DFT results

GGA-PBEsol run on Al4N3P(11-20) (#156), 4.9 Å film finished: computed bandgap = 1.39 eV
HSE06@PBE run on YAgTe2(100) (#113), 10.4 Å film finished: computed smallest valence-to-conduction band gap at the same k-point = 1.295 eV